DFT results

HSE06 run on ZrAuAl (F-43m) finished: theoretical band gap = 0.86 eV